Calculated properties

[PBE] wurtzite indium antimonide (P6_3mc), ε_biax = +1.6% in the (0001) plane, all other strains zero: lowest optical phonon at the zone centre (negative if imaginary) = 30.85 cm⁻¹
[PBE] orthorhombic iron disulfide, (001)-plane biaxial strain: +2%: lowest optical phonon at the zone centre (negative if imaginary) = 195.6 cm⁻¹